Q: What does r2SCAN meta-GGA give for an In atom (bonded to 5 O; to 6 O without the defect; 2.14 Å from the defect) at an O vacancy (charge 0; the missing O was bonded to 3 In; nearest metals In at 1.9 Å, In at 2.0 Å, In at 2.1 Å, Zn at 2.9 Å and Ga at 3.4 Å) in amorphous InGaZnO4 quenched at 3 K/ps (remark: not checked against measurements; a learned potential made the glass; with the core hole its sign may differ)?
A: The initial-state In 1s binding energy relative to the average for indium in the defect-free film is 0.11 eV and the initial-state In 1s core-level binding energy shift relative to the same atom in the defect-free structure is 0.73 eV.

Task: estimate the PBE0-D3(BJ) result for the gas-phase reaction CuCp(thf) → CuCp + THF (thf: tetrahydrofuran).
Answer: r(Cu-O), leaving ligand, reactant geometry 1.944 Å, total Wiberg-Mayer bond order to the leaving ligand 0.24, relaxed force constant of the dissociating bond 129 N/m, q_Bader(LG), reactant (LG = leaving group) 0.07 e and vertical electronic dissociation energy (unrelaxed fragments) 130 kJ mol⁻¹

Task: estimate the r2SCAN ΔSCF on r2SCAN+rVV10 geometries result for an O atom (in C13H17HfO4; bonded to C and Hf; accepting an H bond from O) of the adsorbed product of the step O-Hf(MeCp)2(OMe)* + O3 → O-Hf(MeCp)(OMe)(MeCpO3)* (earlier: Hf(MeCp)2Me(OMe) binds at O-H and loses Me as CH4) on (101) surface of α-cristobalite SiO2 with a single-silanol density of 4.9 nm⁻² (at a coverage of 0.61/nm²) (remark: its lab check passed, but had no case like this; the product may have lower forms).
Answer: O 1s core-electron binding energy (CEBE) from the adsorbate-free substrate's vacuum level on a scale anchored to one measured line 537.46 eV, oxygen 1s core-electron binding energy shift (ΔCEBE) from the same level in the substrate -0.51 eV, O 1s initial-state shift vs. the substrate line 0.16 eV and final-state relaxation term in BE(O 1s) − BE(substrate O 1s) -0.67 eV

Task: estimate the HSE06 hybrid DFT result for interstitial O in HfO2 (Pca21) (in its lowest form at each charge) (remark: not checked against measurements).
Answer: (0/2-) transition level above the valence band 2.37 eV, pressure derivative of the (0/-2) level position above the valence-band maximum 3 meV/GPa and pressure coefficient of EC − ε(0/-2) 5 meV/GPa

Q: What does DFT (PBEsol) give for Ti solute at the (10-13)[1-210] STGB in hcp Ru (segregant areal density 1.5 nm^-2) (remark: the same calculation in r2SCAN missed its lab check)?
A: The lowest segregation energy E_seg,min with respect to the most stable solute site in bulk Ru (negative if bound) is -0.44 eV.